DFT results

rev-vdW-DF2 run on the reaction CH3CCH* → CH3CC* + H* on Mo(321) finished: C-H distance in the transition state (breaking bond) = 1.52 Å, magnitude of the transition state's imaginary frequency (rigid slab) = 1006 cm-1, net Bader charge on the adsorbate in the transition state = -1.44 e, zero-point correction to the forward barrier = -0.15 eV